Simulation summary

compound & symmetry & functional & remark & energy relative to the composition-weighted average of Ag2Al3 and Pd2Al3 in their P-3m1 forms [meV atom⁻¹] \\
\hline
trigonal AgAl3Pd & P3m1, trigonal & optB88-vdW & doubtful: it includes the strain energy of another functional's geometry & -31.67 \\
rhombohedral Ag5Al9Pd & R3, rhombohedral & TM & doubtful: it includes the strain energy of another functional's geometry & -13.50 \\